bare m-HfO2(001) with adsorbed XeF2, 0.95 intact molecules per nm² by RPBE-D3//r2SCAN+rVV10 (remark: not checked against measurements; the surface is metastable, as it has a lower form; at best metastable, as a reacted form is lower in r2SCAN+rVV10) -> adsorption energy (negative if bound) -0.60 eV
Si2H6(ads) on freestanding ML-WS2, 0.72 intact molecules per nm² by rev-vdW-DF2//r2SCAN+rVV10 (remark: not checked against measurements) -> adsorption energy (negative if bound) -0.29 eV
CO adsorbed on a fluorinated anatase TiO2(001) surface with 4.7 F per nm² in terminal (singly coordinated) sites, 0.78 intact molecules per nm² by RPBE-D3//r2SCAN+rVV10 (remark: not checked against measurements; the real surface's reconstruction is left out) -> adsorption energy (negative if bound) -0.01 eV
SiCl4* on Si-terminated tetragonal WSi2(112) with Cl* preadsorbed at 4.8 nm⁻², surface cell area 1.24 nm² by RPBE//rev-vdW-DF2 (remark: the same calculation in rev-vdW-DF2 missed its lab check on clean surfaces) -> adsorption energy (negative if bound) 0.17 eV, change in adsorption energy from the clean surface (positive if weaker) -0.06 eV
CH3 adsorbed on Ru(0001) precovered with 5.9 CH3 per nm², 1.02 nm² cell by r2SCAN+rVV10//rev-vdW-DF2 (remark: the same calculation in rev-vdW-DF2 missed its lab check on clean surfaces) -> adsorption energy (negative if bound) -1.97 eV, change in adsorption energy from the clean surface (positive if weaker) 0.50 eV
SiH2(NHtBu)2 adsorbed on GaN(0001), with OH on three in four of the top Ga atoms and H2O on the rest, 0.95 intact molecules per nm² by RPBE-D3//r2SCAN+rVV10 (remark: not checked against measurements; the slab has an unscreened polarization field; the surface is metastable, as it has a lower form) -> adsorption energy (negative if bound) -0.78 eV
CF2 adsorbed on bare Ge(111), with adatoms and rest atoms (2×2), 0.60 intact molecules per nm² by r2SCAN+rVV10 (remark: this method missed its lab check; at best metastable, as a reacted form is lower in r2SCAN+rVV10; a bond of the surface opens) -> adsorption energy (negative if bound) -1.96 eV
SiH3CH3 surface species on C54-TiSi2(131) with Si and Ti in the outermost layer (axis lengths a < b < c) by r2SCAN+rVV10//rev-vdW-DF2 (remark: the same calculation in rev-vdW-DF2 missed its lab check) -> adsorption energy (negative if bound) -1.24 eV, formation energy (against CH4(g), SiH4(g) and H2(g)) -0.98 eV
Ni(iPr-dad)2 adsorbed on Al-terminated NiAl(100), iPr-dad: 1,4-diisopropyl-1,4-diazabutadiene by optB88-vdW//rev-vdW-DF2 (remark: the same calculation in rev-vdW-DF2 missed its lab check) -> adsorption energy (negative if bound) -2.91 eV, formation energy (against Ni(s), CH4(g), NH3(g) and H2(g)) 12.50 eV
IrCl(CO)3 adsorbed on the Ir-precovered (15.6 nm⁻²), Al/Ir-terminated (110) surface of IrAl, surface cell area 1.02 nm² by RPBE//rev-vdW-DF2 (remark: the same calculation in rev-vdW-DF2 missed its lab check on clean surfaces; it may split as it lands) -> adsorption energy (negative if bound) -2.35 eV
H2O adsorbed on Rh(100) by r2SCAN+rVV10//rev-vdW-DF2 (remark: the same calculation in rev-vdW-DF2 missed its lab check) -> adsorption energy (negative if bound) -0.65 eV
Ta(CH3)3Cl2/Al3Ta(110) (Al termination, CH3CH(CH2)CH3 precoverage 3.6 nm⁻²), surface cell area 1.4 nm² by optB88-vdW//rev-vdW-DF2 (remark: the same calculation in rev-vdW-DF2 missed its lab check on clean surfaces) -> adsorption energy (negative if bound) -0.70 eV
adsorbed H2 on Al/Ru-terminated RuAl(110) by r2SCAN+rVV10//rev-vdW-DF2 (remark: the same calculation in rev-vdW-DF2 missed its lab check; the slab's lower magnetic state isn't used) -> adsorption energy (negative if bound) -0.94 eV
Sc(MeCp)3 adsorbed on Sc/Si-terminated ScSi(010) (axes c < a < b) by optB88-vdW//rev-vdW-DF2 (remark: the same calculation in rev-vdW-DF2 missed its lab check; an adsorbed state has a lower form, perhaps behind a barrier) -> adsorption energy (negative if bound) -2.09 eV, formation energy (against Sc(s), CH4(g) and H2(g)) 13.90 eV
Ni(PF3)4 adsorbed on Ni/Si-terminated NiSi(111) precovered with 3.9 CH3 per nm², 1.54 nm² cell by RPBE//rev-vdW-DF2 (remark: the same calculation in rev-vdW-DF2 missed its lab check on clean surfaces) -> adsorption energy (negative if bound) 0.26 eV, change in adsorption energy from the clean surface (positive if weaker) 0.01 eV
ZnEt2 adsorbed on bare monoclinic WO3(001), 0.92 intact molecules per nm² by RPBE-D3//r2SCAN+rVV10 (remark: not checked against measurements; the gap nearly closes, so it's sensitive to the cell and method; at best metastable, as a reacted form is lower in r2SCAN+rVV10) -> adsorption energy (negative if bound) -0.92 eV